r2SCAN predicts that interstitial O in amorphous InGaZnO4 of low density (5.24 g/cm³) (charge -2, as an oxide ion, with O bonded to Zn at 2.03 Å, Zn at 2.04 Å, In at 2.24 Å, In at 2.37 Å) (remark: a learned potential made the glass) has a highest harmonic wavenumber of the defect's atoms, with the host held of 423 cm-1 and a Bader charge of that O of -1.30 e.